Computed values

Mg2CdSeS2 (space group Cmc21) by r²SCAN -> Frohlich coupling (hole) 2.1, Frohlich coupling (electron) 0.82
trigonal Te (space group P3121) by r²SCAN -> Frohlich coupling (hole) 0.096, Frohlich coupling (electron) 0.064
La6MoO12 (space group R-3) by r²SCAN -> Frohlich coupling (hole) 6.9, Frohlich coupling (electron) 10
InGeS3 (space group P-31m) by r²SCAN -> Frohlich coupling (hole) 1.8, Frohlich coupling (electron) 0.61
Sr2Hf3O8 (space group C2/m) by r²SCAN -> Frohlich coupling (hole) 5.5, Frohlich coupling (electron) 3.5
wurtz-stannite Cu2ZnSiS4 by r²SCAN -> Frohlich coupling (hole) 0.70, Frohlich coupling (electron) 0.35
HgP2 (space group R3m) by r²SCAN -> Frohlich coupling (hole) 0.15, Frohlich coupling (electron) 0.094
monoclinic ZrO2 (space group P21/c) by r²SCAN -> Frohlich coupling (hole) 3.6, Frohlich coupling (electron) 3.0
LiSr3NbO6 (space group R-3c) by r²SCAN -> Frohlich coupling (hole) 5.7, Frohlich coupling (electron) 3.8
buetschliite (K2Ca(CO3)2) by r²SCAN -> Frohlich coupling (hole) 7.3, Frohlich coupling (electron) 4.3
Ti3O3N2 (space group Cmcm) by r²SCAN -> Frohlich coupling (hole) 1.2, Frohlich coupling (electron) 1.5
Dy2O3 (space group P-3m1) by r²SCAN -> Frohlich coupling (hole) 2.8, Frohlich coupling (electron) 2.4
ordered Ga0.75Al0.25N (space group P-43m) by r²SCAN -> Frohlich coupling (hole) 1.2, Frohlich coupling (electron) 0.50
Mg2FeH6 (space group Fm-3m) by r²SCAN -> Frohlich coupling (hole) 7.8, Frohlich coupling (electron) 2.4
ZnSnSbP (space group Cc) by r²SCAN -> Frohlich coupling (hole) 0.098, Frohlich coupling (electron) 0.044
BaYCuTe3 (space group Cmcm) by r²SCAN -> Frohlich coupling (hole) 1.1, Frohlich coupling (electron) 1.2